{"formula": "HfZr₂TiSi₄", "sg": "Pmm2", "xc": "SCAN", "density of states within about 0.2 eV of the Fermi energy [states/eV per atom]": 0.389}
{"formula": "K₂PtBr₄", "sg": "P4/mmm", "case": "+0.8% biaxial strain parallel to (001)", "xc": "PET-OMat-S (machine-learned potential)", "lowest optical phonon frequency at Γ (imaginary shown as negative) [1/cm]": 39.06}
{"formula": "Sr₂ZrSnO₆", "sg": "P4/mmm", "case": "in the Ba₂ZrSnO₆ lattice", "xc": "HSE06@PBE", "calculated minimum direct energy gap [eV]": 5.291}
{"formula": "LiMg₆GaO₈", "sg": "P4/mmm", "case": "under uniaxial strain of +2% in the [110] direction, other dimensions fixed", "xc": "MS2", "calculated bandgap [eV]": 2.60}
{"formula": "MgAl", "sg": "P2/m", "case": "+0.5% [001] uniaxial strain", "xc": "LDA", "V/N [Å3/atom]": 18.9}
{"formula": "Ba₂FeNbO₆", "sg": "P4/mmm", "case": "-0.75% biaxial strain parallel to (001)", "xc": "PBEsol", "strain component in the direction normal to (001) [%]": 0.786}
{"formula": "HfCoSi", "sg": "F4̄3m", "case": "-2.25% biaxial strain parallel to (110)", "xc": "revPBE", "total magnetic moment per atom [μB per atom]": 0.22}
{"formula": "BiInSb2Te6", "sg": "Cm", "case": "+2% uniaxial strain along [010]", "xc": "PBE+D3(BJ)", "remark": "doubtful", "density of states within about 0.2 eV of the Fermi energy [states/eV per atom]": 0.064}
{"formula": "K₅Sr₂As₃", "sg": "I4/mmm", "xc": "MACE-MPA-0 (machine-learned potential)", "C44 [GPa]": 9.99, "VRH Poisson's ratio": 0.255, "longitudinal sound speed in the polycrystalline material [km/s]": 3.419, "isotropic aggregate VS [km/s]": 1.960, "θD from elastic constants [K]": 196.6}
{"formula": "FePO₄-II", "xc": "PBE", "remark": "doubtful: the average over energy may be far from the value at the Fermi level itself, and can even change the other way", "density of states within about 0.4 eV of the Fermi energy [states/eV per atom]": 0.225, "spin polarization ratio near the Fermi energy [%]": -16.05}
{"formula": "InGaAs₂", "sg": "P3m1", "xc": "PBEsol", "E_f [eV/atom]": -0.22}
{"formula": "Laves phase CsBi₂", "sg": "Fd3̄m", "xc": "PBEsol", "E_f [eV/atom]": -0.33}